Computed values

With WC, we obtain for RhPtAl₂ [Cmmm, no. 65] a near-Fermi-level density of states (DOS, window half-width ≈ 0.2 eV) of 0.311 states/eV per atom and a mean magnitude of the group velocity on the Fermi surface of 7.432 10⁵ m/s. Calculations on Ba₃CuN₂O [P4/mmm, no. 123] with r2SCAN yield an E_f of -1.12 eV/atom. Calculations on GeSi₃C₃Sn [R3m, no. 160] with LDA yield an E_f of 0.38 eV/atom. Calculations on Li2InAlSeS3 [P1] (-1.6% biaxial strain in the (001) plane) with HSE06 yield a cell parameter a of 5.590 Å, a b lattice parameter of 5.646 Å, a c-axis length of 6.771 Å, a mass per unit volume of 3.154 g cm⁻³, an avg. NN distance rNN of 2.342 Å and a smallest first-neighbour distance of lithium of 2.410 Å. With r2SCAN, we obtain for Ge₇Si₃C₄ [R3m, no. 160] a volume of 15.7 Å3/atom. Calculations on HfAu3S4 [P-43m] with vdW-DF2 yield a bulk modulus B of 24 GPa. With AM05, we obtain for ZrVW [P4/nmm, no. 129] a near-Fermi-level density of states (DOS, window half-width ≈ 0.2 eV) of 1.197 states/eV per atom. Calculations on SrHfSb [I4/mmm] with PBEsol yield an elastic stiffness constant C33 of 55.78 GPa, an elastic stiffness constant C44 of 30.73 GPa, a ν_VRH of 0.239, a polycrystalline longitudinal elastic wave velocity vl of 3.379 km/s, a transverse acoustic velocity vT in polycrystalline form of 1.979 km/s and a Debye temperature (elastic) of 214.5 K. Calculations on LaPdCu₂ [R3m, no. 160] with HSE06 yield a near-Fermi-level density of states (DOS, window half-width ≈ 0.2 eV) of 0.379 states/eV per atom and a mean magnitude of the group velocity on the Fermi surface of 5.763 10⁵ m/s. Calculations on LiGaSe₂ [I4̄2d, no. 122] with HISS yield a hole effective mass (harmonic mean over directions) of 0.465 m_e, a shear modulus (VRH average) of 21.04 GPa, a Hill-averaged Young's modulus of 54.14 GPa, an elastic stiffness constant C11 of 60.99 GPa, an elastic stiffness constant C12 of 26.30 GPa and an elastic stiffness constant C13 of 36.70 GPa. With HSE06, we obtain for Ca₂ScO₃ [Immm, no. 71] a theoretical band gap of 0.00 eV. Calculations on Si2CGe [P3m1] with PBEsol yield a softest optical mode frequency at q = 0 (negative if unstable) of 50.13 1/cm.